Simulation summary

Within r2SCAN, with a whole hole, Re4CN (P-6m2) (element: N, hole: whole) is found to have a first inflection point of the N K-edge with a full core hole of 399.0 eV, a N K-edge first-peak energy with a full core hole of 399.6 eV, a N K-edge XANES first-peak cross section (full core hole) of 1.967 Mb and a photon energy of the most intense N 1s NEXAFS resonance with a full core hole of 401.4 eV.